ωB97M-V/C-PCM//B3LYP-D4 run on aqueous oxidation of the SiH-Si back bond at a corner site of an H-capped Si10 cluster modelling silicon (111), by H2O2 with HF, extra explicit H2O: 3, etchant: 1 M and preassociated, oxidation: single-step (remark: this method missed its lab check) finished: Gibbs energy barrier at 25 °C (largest rise from the reactants or any minimum reached first) = 146.5 kJ/mol, log10 of the Eyring rate per bond in s⁻¹ (25 °C, 1 mol/L of preassociated etchant) = -12.9
ωB97M-V/C-PCM//B3LYP-D4 run on the aqueous cleavage of the Ti-N bond of TiF3-NHTi(OH)3 (a cluster model of the oxidised surface of a nitride of Ti) by H2O2 (keeping its O-O bond), 3 further explicit waters, etchant at 1 mol/L, a path on which the metal first binds the new group (remark: this method missed its lab check; the metal has fewer neighbors than in many solids, so may react far more easily than its film; the metal may hold too few waters; ωB97M-V's barriers on metals are below measured ones; forms with a further bridge, which can be much lower, were left out) finished: Gibbs energy barrier at 25 °C (largest rise from the reactants or any minimum reached first) = 31.2 kJ/mol, log10 of the Eyring rate per bond in s⁻¹ (25 °C, 1 mol/L of etchant) = 7.3
ωB97M-V/SMD//B3LYP-D4 run on aqueous Si-Br bond hydrolysis in the halogen-etched Si model cluster Si(SiH3)3-Br, no extra explicit waters, [etchant] = 1 mol/L, direct path with no adduct formed (remark: this method missed its lab check; rough, as its top isn't a saddle) finished: Gibbs energy barrier at 25 °C (largest rise from the reactants or any minimum reached first) = 103.3 kJ/mol, log10 of the Eyring rate per bond in s⁻¹ (25 °C, in pure water) = -5.3
r2SCAN-D4/SMD//B3LYP-D4 run on OH⁻-mediated Si–O bond scission in the SiO2 model cluster Si(OSiH3)(OH)2-OSiH3 in water, explicit solvation by 6 further H2O, 1 mol dm⁻³ etchant, by an associative mechanism (remark: this method missed its lab check) finished: Gibbs energy barrier at 25 °C (largest rise from the reactants or any minimum reached first) = 66.9 kJ/mol, log10 of the Eyring rate per bond in s⁻¹ (25 °C, 1 mol/L of etchant) = 1.1